## RuSi (space group Pm-3m), under a constant hydrostatic pressure of 4 GPa, in shear on (110) along [001], other stresses relaxed, stress and strain counted from the hydrostatic state
PBEsol results
remark: not checked against measurements; in r2SCAN an instability sets in before the peak
ideal shear strength (ISS) taken as the first peak in true stress: 18.6 GPa
critical engineering shear strain at the stress peak: 28 %

## GaAs (space group F-43m), ordered alloy with cadmium at a site fraction x = 1/8 on the gallium sublattice, electrically neutral F-43m cell of Ga7CdAs8, shear loading along [11-2] on (111), fully relaxed apart from the imposed shear
PBEsol results
remark: not checked against measurements; earlier instabilities weren't tested
ideal shear strength (ISS) taken as the first peak in true stress: 4.45 GPa
critical engineering shear strain at the stress peak: 31.5 %
relative change in ideal shear strength τ_max vs. the pure host: -11.7 %

## orthorhombic HfO2 (space group Pca21), polar orthorhombic, shortest axis b and longest a, shear system (110)[001], other five stress components relaxed
HSE06 on r2SCAN geometries results
remark: the same calculation in r2SCAN missed its lab check; the functionals may not fail in the same way
ideal shear strength (estimated at the r2SCAN peak strain): 6.60 GPa

## cubic CdSe (space group F-43m), fully relaxed (111)[11-2] shear deformation
PBEsol results
remark: the same calculation in r2SCAN missed its lab check; another distortion may set in much earlier
ideal shear strength (ISS) taken as the first peak in true stress: 1.96 GPa

## ZrO2 (space group Pca21), polar orthorhombic structure, axes b < c < a, in shear on (001) along [010], other stresses relaxed
RPBE results
remark: the same calculation in r2SCAN missed its lab check; the crystal gives way abruptly
ideal shear strength (ISS) taken as the first peak in true stress: 5.52 GPa

## PtAl2 (space group Fm-3m), fluorite-type structure, in shear on (111) along [1-10], other stresses relaxed
r²SCAN results
remark: this method missed its lab check; in r2SCAN an instability sets in before the peak
ideal shear strength (ISS) taken as the first peak in true stress: 3.23 GPa
normalized ideal shear strength τ_max/G: 0.081